* the aqueous oxidation of the Ge-Ge bond of GeH3-GeH3 (a cluster model of germanium) by peracetic acid, 3 further explicit waters, etchant at 1 mol/L, one-step oxidation: ωB97M-V/SMD//B3LYP-D4 (remark: this method missed its lab check; probably too high, as this functional overestimates saddles with a long O-O bond) Gibbs energy of the transition state relative to the separated reactants (2 Ge-O bonds form, Ge-Ge breaks and O-O breaks, 25 °C) 156.3 kJ/mol
* non-crystalline In–Ga–Zn oxide with [In]:[Ga]:[Zn] = 1:1:2, O atom (bonded to 1 Ga and 2 Zn; 3.86 Å from the defect) at an O vacancy holding two H (charge +2; as one H on metal and a hydroxyl; the missing O was bonded to 2 In and 2 Zn; nearest metals Zn at 1.8 Å, In at 2.1 Å, In at 2.4 Å, Zn at 3.0 Å and Ga at 3.4 Å): HSE06 on r2SCAN geometries (remark: such values missed their lab check; a learned potential made the glass) NQCC C_Q for ¹⁷O 4.68 MHz
* underdense amorphous InGaZnO4 of density 5.24 g/cm³, Ga atom (bonded to 5 O; 2.68 Å from the defect) at an O vacancy (charge +2; the missing O was bonded to 2 Ga and 1 Zn; nearest metals Zn at 2.3 Å, Ga at 2.5 Å, Ga at 2.7 Å, In at 3.3 Å and Ga at 3.8 Å): LAK on r2SCAN geometries (remark: such values missed their lab check; a learned potential made the glass; includes a lasting rearrangement of the glass) C_Q(⁷¹Ga) 25.0 MHz
* 4H-SiC (P63mc) doped with 7.6×10²⁰ cm⁻³ Sb (1.56% of the C sublattice), periodic array of neutral dopants, site beside 4 Si (hexagonal), at the undoped r2SCAN lattice, site symmetry 3m, no spin-orbit coupling: LAK on r2SCAN geometries (remark: the same calculation in HSE06 missed its lab check; another form is close in energy, and other methods may prefer it) optical effective mass along the c axis (undoped host, rigid bands, same electron concentration) 0.566 m_0, optical mass tensor component normal to c for undoped host bands rigidly filled to the same electron density 0.388 m_0
* the aqueous cleavage of the Si-Ge bond of Si(OSiH3)(GeH3)2-GeH3 (a cluster model of SiGe under its native oxide) by F⁻, 3 further explicit waters, etchant at 1 mol/L, associative path: ωB97M-V/SMD//B3LYP-D4 (remark: this method missed its lab check; the change with temperature is unreliable; ωB97M-V's barriers for Ge and SiGe are far above those from measured etch rates) Δ‡G at 80 °C (greatest increase from the reactants or any preceding local minimum) 75.8 kJ/mol, decadic logarithm of the Eyring–Polanyi rate per bond in s⁻¹ at 80 °C with etchant at 1 mol dm⁻³ 1.7
* SiCl2 adsorbed on α-quartz SiO2(0001) with 9.7 geminal silanols per nm², coverage 0.70 per nm², intact: rev-vdW-DF2//r2SCAN+rVV10 (remark: the same calculation in r2SCAN+rVV10 missed its lab check) adsorption energy E_ads (negative = exothermic) -0.68 eV
* beta-Ga2O3 (C2/m, no. 12), Zn at the Ga position, charge 0, spin 1/2, on the Ga site with 4 O at a mean 1.84 Å, about Cs symmetry, nucleus: Ga with 6 O at 1.88 to 2.10 Å, 4.35 Å from the atom with the most spin, mean of 2 alike: r2SCAN on HSE06 geometries (remark: the sign means little, as η is near 1) CQ(⁶⁹Ga) 15.6 MHz
* amorphous SiO_x (x = 1.5) in a supercell of composition Si44O66, reaction Si-O + H2O → Si-OH + H-O of one molecule with one Si-O bond, at one 1.63 Å bond picked for a low product, with the attacked Si bonded to 4 O, and the leaving O to 2 Si at an angle of 153° to the bond: PBE0-D3(BJ) on r2SCAN+rVV10 geometries (remark: barely checked against measurements; the glass is a bond-switching model; probably about 0.2 eV too low, to judge by coupled cluster on molecules) TS energy (relative to the isolated molecule and bare glass) 1.00 eV, ΔE‡ relative to the molecule's lowest minimum beside the bond 1.55 eV
* CH2CHC* -> CHCHC* + H* on δ-Ni2Si(100) with Ni termination, in the b < a < c setting: rev-vdW-DF2 stretched C-H bond length in the TS geometry (bond breaking) 1.84 Å, magnitude of the imaginary vibrational wavenumber at the saddle point, slab kept rigid 685 1/cm, q_ads(TS), net Bader charge -1.26 e, zero-point energy correction to the forward activation energy -0.15 eV
* monoclinic HfO2(-111) hydroxylated to 2.3 bridged and 2.3 terminal OH groups/nm², C atom (bonded to 3 H and Si; one of 3 alike) of intact adsorbed SiMe3(OEt), coverage 0.76 per nm²: PBEsol ΔSCF on r2SCAN+rVV10 geometries (remark: not checked against measurements) core-level C 1s binding-energy shift (relative to C bonded to 3 H and Si in gaseous SiMe3(OEt)) -0.60 eV
* bare Cu(100), ordered monolayer of the phosphonic acid C10H6F17O3P (R-PO(OH)2 → RPO3* + H2, R = 1H,1H,2H,2H-perfluorodecyl), 3.16 molecules per nm², 1 per cell: rev-vdW-DF2 count of tail torsion angles in the gauche state 0 per cell, average number of molecule–surface bonds 4 per molecule, mean d(O_mol–Cu_surf) 1.98 Å
* β-Si3N4 (P63/m), interstitial C, charge -1, spin 1/2, about Cs symmetry, nucleus: N with 3 Si at 1.73 to 1.74 Å, 3.47 Å from the atom with the most spin, mean of 2 alike: r2SCAN on HSE06 geometries (remark: in a test radical the isotropic part was over 25% off the all-electron value) isotropic hyperfine parameter A_iso of ¹⁴N 2.94 MHz, ¹⁴N anisotropic hyperfine constant b (A∥ = a + 2b) 0.35 MHz
* Ir (Fm-3m, no. 225), isolated 1.16 nm thick (100) slab, 6 atomic layers, with 6.7 H atoms/nm² adsorbed in an ordered layer on the top face, 300 K, current along [001]: PBEsol on rescaled r2SCAN geometries (remark: not checked against measurements) ballistic conductance per unit width at E − EF = -0.2 eV 22.3 G₀/nm, ballistic conductance per unit width at E − EF = -0.1 eV 21.1 G₀/nm, ballistic conductance per unit width at E − EF = +0.1 eV 20.9 G₀/nm, ballistic conductance per unit width at E − EF = +0.2 eV 21.7 G₀/nm
* GaAs (F-43m, no. 216), PKA on the As sublattice, bonded to 4 Ga, 144-atom cell at 0 K, kicked along [1 0.08 0.09], 55° from pointing at a bonded neighbour, on a line that passes 1.5 Å from the Ga atom 4.5 Å ahead, one trajectory after a recoil of 14.3 eV: RPBE on r2SCAN geometries (remark: not checked against measurements) stored defect energy after relaxation 6.12 eV
* gaseous Ti(NEt2)2, name: bis(diethylamido)titanium: ωB97M-V without VV10//ωB97X-D3(BJ) dipole moment 1.47 D
* alpha-Al2O3 (R-3c, no. 167), N interstitial, in the lowest form on its migration path: PBEsol (remark: not checked against measurements) charge-state -3 relaxation volume, Fermi level pinned to the valence band edge 15.9 Å³, relaxation volume of the defect with charge -3, electron chemical potential at the CBM -8.7 Å³
* OSG (SiCOH) with two methyl groups per three Si atoms (modeled as Si27C18O45H54), reaction Si-CH3 + H2 → Si-H + CH4 of one molecule with one Si-CH3 bond, at one 1.84 Å bond picked for a low product, with the attacked Si bonded to 3 O and 1 C, and the leaving C to 3 H and 1 Si at angles of 107°, 112° and 113° to the bond: r2SCAN+rVV10 (remark: this method missed its lab check on reaction energies; the glass is a bond-switching model) ΔrG at 25 °C and gas partial pressures of 1 bar each, with the by-product released as a gas -0.11 eV, ΔrG at 400 °C and gas partial pressures of 1 bar each, with the by-product released as a gas -0.20 eV, ΔrG at 900 °C and gas partial pressures of 1 bar each, with the by-product released as a gas -0.25 eV
* Cu substitutional at the Sn site of freestanding single-layer 1T-SnS2: dielectric-dependent range-separated hybrid r2SCAN (remark: a further charge may be stable; a charge is only barely stable) most positive stable charge state 2 e, minimum stable charge state -2 e
* the aqueous cleavage of the Si-C bond of SiF3-CH2SiH3 (a cluster model of SiC or SiCO) by HF, 3 further explicit waters, etchant at 1 mol/L, associative path: ωB97M-V/SMD//B3LYP-D4 (remark: this method missed its lab check) contribution of the gas-phase electronic energy to Δ‡G at T = 25 °C 116.4 kJ/mol, continuum solvation contribution to ΔG‡ at 25 °C -23.1 kJ/mol, zero-point correction to the Gibbs free energy barrier at 25 °C -2.1 kJ/mol, thermal contribution to the activation enthalpy (excluding zero-point energy) at 25 °C 0.3 kJ/mol, entropic barrier −TΔS‡ at 25 °C 49.9 kJ/mol
* SrAu3Ge (P4/nmm, no. 129), r2SCAN structure: r2SCAN + Boltzmann transport with a constant mean free path (remark: this method missed its lab check) Hall carrier concentration nH at 295 K (from the magnitude of the mean RH) 2.15 ×10²² cm⁻³, μH/λ at 295 K (mean free path λ in nm) 2.04 cm²/Vs
* SiCH3* on Si-terminated tetragonal MoSi2(112) with O* preadsorbed at 14.5 nm⁻², 1.24 nm² cell: r2SCAN+rVV10//rev-vdW-DF2 (remark: the same calculation in rev-vdW-DF2 missed its lab check on clean surfaces; the surface itself rearranges; the layer rearranges into a higher form than its reference, and a lower one may exist; the layer has a lower arrangement that the search missed; may include a further rebuilding of the surface) formation energy (gas-phase references: CH4, SiH4, H2) 1.05 eV, weakening of adsorption relative to the clean surface (positive if weaker) 1.24 eV
* bare CoSi2(111), ending in a Si-Co-Si trilayer, surface Co atom (bonded to 7 Si, and to S of the adsorbate; 0.4 Å below the adsorbate-free surface's top heavy atom) beside reacted SF4 (split into FS (on Co and Si) and 3 × F (on Si)), coverage 0.91 per nm²: r2SCAN+rVV10 (remark: other products may be lower) shortest Co–Si bond length 2.25 Å, max. Co-Si bond distance 2.50 Å, interatomic distance of the Co-S bond (substrate to adsorbate) 2.18 Å
* reaction Ti(CH3)2Cp2* → Ti(cyclo[CCHCHCHCH])(CH3)2(Cp)* + H* on Si-terminated C49-TiSi2(021) (axes a < c < b): rev-vdW-DF2 (remark: this method missed its lab check; the barrier may be far too high, as the path may not begin at the reactant's lowest pose) Ea from the adsorbed reactant 1.48 eV, apparent activation energy relative to the gas-phase reactant 0.22 eV
* Al(CH3O)(CH3)* → Al(CH3)* + CH3O* on Al-terminated Al3Ta(110): harmonic transition-state theory on RPBE//rev-vdW-DF2 log10 k_fwd (s⁻¹) at 200 °C 3.8, log10 k_fwd (s⁻¹) at 300 °C 5.2, log10 k_fwd (s⁻¹) at 400 °C 6.3, 300 °C reverse rate constant per site at unit coverages, log10(k/s⁻¹) 10.0
* first transition state (TS1) in the aqueous reaction of H2O with Ga(OH)2(H2O)-PH2 (GaP model cluster, Ga-P bond cleavage), 6 further explicit waters, in pure water, hydrolysis; at this point: 2 H transfers: B3LYP-D4/C-PCM distance between the central Ga and the leaving P 2.374 Å, modulus of the imaginary frequency ωi 1116 1/cm
* bare W(110), inhibitor layer of benzoic acid (bound by PhCOOH → C7H5O2* + ½ H2), 1.48 nm² cell: rev-vdW-DF2//r2SCAN+rVV10 (remark: r2SCAN+rVV10 missed its lab check on layers' densities and losses) incremental reaction energy per molecule from 0 to 0.7 molecules per nm² -3.90 eV, incremental reaction energy per molecule from 0.7 to 1.3 molecules per nm² -4.22 eV, incremental reaction energy per molecule from 1.3 to 2 molecules per nm² -4.27 eV, incremental reaction energy per molecule from 2 to 2.7 molecules per nm² -1.02 eV
* Co native oxide surface model: wurtzite CoO(0001), 5.7 OH/nm², all bridging, reaction Ru(dmbd)(CO)3 → Ru(dmbd)(CO)2* + CO (Ru(dmbd)(CO)3 = tricarbonyl(2,3-dimethylbutadiene)ruthenium), 1.40 nm² cell, gas at 10 Pa: transition-state theory on rev-vdW-DF2//r2SCAN+rVV10 (remark: this method missed its lab check on sticking probabilities; a lower path may exist; this method nearly closes the oxide's gap) log10 of the net turnover frequency in s⁻¹ at 150 °C, neglecting competing reactions -9.2, log10 of the net turnover frequency in s⁻¹ at 250 °C, neglecting competing reactions -7.9, log10 of the net turnover frequency in s⁻¹ at 350 °C, neglecting competing reactions -6.9, log10 of the net turnover frequency in s⁻¹ at 450 °C, neglecting competing reactions -6.2
* In-Ga-O in the amorphous phase (In:Ga at. ratio 1:2), O atom (neighbours Ga at 1.89 Å (which has 4 O), Ga at 2.01 Å (5 O), In at 2.16 Å (5 O), In at 2.37 Å (3 O); 4.93 Å from the defect) at an O vacancy holding one H (charge 0; as H on metal; the missing O was bonded to 2 In and 1 Ga; nearest metals Ga at 1.6 Å, In at 2.2 Å, In at 2.7 Å, Ga at 3.1 Å and Ga at 3.4 Å): HSE06 on r2SCAN geometries (remark: a learned potential made the glass; this form is never the stable one in HSE06) s-orbital spin population in the atom's PAW sphere 0.009 electrons, α minus β p-electron population in the atom's PAW sphere 0.052 electrons
* gas-phase reaction RuH2(PF3)4 → RuH(PF3)4 + H: PBE0-D3(BJ) (remark: not checked against measurements) ΔrH(298 K) 302.9 kJ/mol, ΔrS at 298 K, 1 bar 116 J/(mol K)
* Rh on Ta's site in amorphous Ta4N5, mean over sites: r2SCAN (remark: not checked against measurements; a learned potential made the glass) E_sub with μ_Rh and μ_Ta set to the bulk elements 1.72 eV
* amorphous Si-O-C network in which 9% of the atoms are C and none are H (model stoichiometry Si42C10O64), reaction Si-O + NH3 → Si-NH2 + H-O of one molecule with one Si-O bond, at one 1.68 Å bond picked for a low transition state and for a low product, with the attacked Si bonded to 3 O and 1 C, and the leaving O to 2 Si at an angle of 125° to the bond: r2SCAN on r2SCAN+rVV10 geometries (remark: not checked against measurements; the glass is a bond-switching model) reactant complex energy with respect to the isolated molecule and the empty glass -0.64 eV
* Ru(0001) (clean surface), reaction Ru(EtCp)2 → C14H17Ru* + H* (by C-H scission; Ru(EtCp)2 = bis(ethylcyclopentadienyl)ruthenium) at a full inhibitor layer of methoxytrimethylsilane (bound by SiMe3(OMe) → SiC4H11O* + ½ H2; 2.5 per nm²), 1.57 nm² cell: optB88-vdW//r2SCAN+rVV10 (remark: not checked against measurements; an unconfirmed saddle) ETS relative to the separated reactants 0.69 eV, activation barrier relative to the adsorbed state 1.55 eV, inhibitor-induced shift in transition-state energy (inhibited minus uninhibited surface, each at its best site) 2.37 eV